DFT-r2SCAN predicts that Sr2AgIn3 in Cm has an average Ag-site bond length (4 nearest neighbors) of 2.934 Å.